First-principles data

## Fe2PbSn3 [Fmm2]
r2SCAN results
mean bond length at the Pb site for 15-fold coordination: 3.270 Å